First-principles data

With DFT (r2SCAN), we obtain for Ba2AsN3 in Cmcm a magnetization M of 0.0 μ_B/atom.

Calculations on Ta4Ba2Se3S5 in Pm with HSE06 with spin-orbit coupling yield an E_g,dir − E_g (HSE06+SOC) of 0.22 eV and a SOC-induced band gap narrowing (HSE06) of 0.06 eV.